Simulation summary

| crystal | space group | system | functional | remark | result |
|---|---|---|---|---|---|
| ordered Hf0.5Zr0.5O2 | Pc, No. 7 | Al at the Zr position next to Al at the Zr position, polar orthorhombic phase, Hf and Zr in alternate (001) planes, charge -1, spin 1/2, about C1 symmetry, nucleus: Zr with 7 O at 2.04 to 2.32 Å, 3.55 Å from the atom with the most spin | PBEsol on HSE06 geometries | this charge is never the stable one | e²qQ/h (⁹¹Zr) -20.3 MHz; Voronoi spin population of the atom 0.003 electrons |
| elementary step Si3H8* → SiH3SiH2* + SiH3* over the Si termination of TaSi2(10-12) in the presence of preadsorbed bromine (7.9 atoms/nm²) | - | simulation cell of 1.53 nm² in the surface plane | harmonic transition-state theory on r²SCAN+rVV10//rev-vdW-DF2 | the same calculation in rev-vdW-DF2 missed its lab check on clean surfaces' barriers; the surface itself rearranges; an adsorbed state may be short-lived; it may split as it lands; the layer has a lower arrangement that the search missed; the layer rearranges into a higher form than its reference, and a lower one may exist; may include a further rebuilding of the surface; only an estimate, as no saddle converged | log10 of the rate constant of the forward reaction in s⁻¹ at 200 °C -19.8; log10 of the rate constant of the forward reaction in s⁻¹ at 300 °C -14.6; log10 of the rate constant of the forward reaction in s⁻¹ at 400 °C -10.9 |
| product complex of the gas-phase ligand exchange Sb(N(CH3)2)3 + AlCl3 → Sb(N(CH3)2)2Cl + Al(N(CH3)2)Cl2 | - | spin singlet | ωB97X-D3(BJ) | - | Sb–N distance (bond broken in the reaction) 2.50 angstrom; MBO of the Sb–N bond that breaks in the reaction 0.32; Al–Cl distance (bond broken in the reaction) 4.89 angstrom; MBO of the Al–Cl bond that breaks in the reaction 0.00; d(Sb–Cl) for the bond formed by the reaction 2.44 angstrom; MBO(Sb–Cl) for the bond formed during the reaction 0.88 |
| zinc-blende Si0.5Ge0.5 | - | P at the Ge position next to P at the Si position, an ordered alloy, charge +1, spin 1/2, about C3v symmetry, nucleus: P with 3 Ge at 2.38 Å and 1 P at 2.68 Å, part of the defect and with the most spin | r²SCAN on HSE06 geometries | the isotropic part lacks core polarization | isotropic ³¹P hyperfine coupling constant 1143 MHz; axial hyperfine parameter b of phosphorus-31 (with A∥ = a + 2b) 89.6 MHz |
| Cl-substituted, OH-terminated amorphous Al2O3 (rearranged, 3.6 OH nm⁻² replaced) | - | lateral cell area of 1.11 nm² | r²SCAN+rVV10 | a rebuilt layer, which a real surface needn't reach; one patch of a glass that a learned potential made | shift of the vacuum level from the unmodified surface, relative to the potential deep in the slab 2.54 eV |
| amorphous In-Zn oxide (In:Zn = 1:3) | - | O atom (bonded to 4 Zn; 3.19 Å from the defect) at an O vacancy holding two H (charge +2; as one H on metal and a hydroxyl; the missing O was bonded to 4 Zn; nearest metals Zn at 1.9 Å, Zn at 1.9 Å, Zn at 2.1 Å, Zn at 3.2 Å and Zn at 3.4 Å) | LAK on r²SCAN geometries | such values missed their lab check; a learned potential made the glass | nuclear quadrupole coupling constant C_Q of ¹⁷O -1.18 MHz |
| bare Pnma-NiSi(010) (shortest cell edge along b) | - | surface Ni atom (bonded to 6 Si, and to Ti of the adsorbate; 1.3 Å below the adsorbate-free surface's top heavy atom; one of 2 alike) beside reacted TiI4 (split into I2Ti (on Ni and Si), I (on Si) and I (on Ni)), θ = 0.89 nm⁻² | r²SCAN on r²SCAN+rVV10 geometries | the thin slab distorts; the surface is metastable, as it has a lower form; other products may be lower | Ni Bader charge (ground state) -0.41 e; Bader charge on core-ionised Ni, counting the hole's positive charge -0.03 e; spread of initial-state Ni 2p3/2 binding-energy shifts over like sites (maximum minus minimum) 0.11 eV |
| V_O–2H complex near the a-Al2O3/β-Ga2O3(-201) interface | - | at a depth of 3.3 Å inside the β-Ga2O3, measured from interface 1 | HSE | one site in one model; a metastable level; the passivant doesn't stay bonded at the defect; this method missed its lab check | (+4/+3) charge transition level above the VBM of β-Ga2O3 3.88 eV |
| amorphous indium gallium zinc oxide (In:Ga:Zn = 3:1:1 in atomic ratio) with interstitial oxygen | - | at a site where it rests at charge 0 as a peroxide ion, with O bonded to Zn at 1.97 Å, Ga at 2.04 Å, and O bonded to In at 2.09 Å, In at 2.19 Å, Fermi level at the conduction band minimum, against ½O2 | DD-PBE0 | a learned potential made the glass; not checked against measurements, and a related check on crystals missed; one site in one model; includes a lasting rearrangement of the glass | E_form, charge state -2 -1.01 eV |
| bare SnO2 rutile (110) | - | etch step *Sn + *OH + HF(g) → *Sn-F + H2O(g) (HF turning OH into H2O; once the site has reacted with 1 HF), periodic slab with a lateral area of 1.29 nm² | r²SCAN+rVV10 | sensitive to the slab's thickness | d(Sn–F) of the new bond in the product 1.93 angstrom |
| reaction Rh(EtCp)(CO)2* → Rh(CO)2* + (EtCp)* on Rh(111) precovered with 5.7 NH per nm² | - | simulation cell of 1.57 nm² in the surface plane | harmonic transition-state theory on r²SCAN+rVV10//rev-vdW-DF2 | the same calculation in rev-vdW-DF2 missed its lab check on clean surfaces' barriers; DFT didn't follow the whole path; the slab's lower magnetic state isn't used; may be too fast, as any rise to the separated fragments isn't counted | log10 of the rate constant of the forward reaction in s⁻¹ at 200 °C -2.3; log10 of the rate constant of the forward reaction in s⁻¹ at 300 °C 0.3; log10 of the rate constant of the forward reaction in s⁻¹ at 400 °C 2.1; log10 of the unblocked reaction probability per gas-surface encounter at 300 °C (no blocking by the layer) 0.0 |
| monoclinic hafnia | - | Mg at the Hf position next to Si at the Hf position, charge -1, spin 1/2, about C1 symmetry, nucleus: O with 1 Si at 1.83 Å and 2 Hf at 2.10 to 2.11 Å, 2.47 Å from the atom with the most spin | HSE | this charge is never the stable one | p-projected spin magnetization within the atom's PAW sphere 0.015 electrons |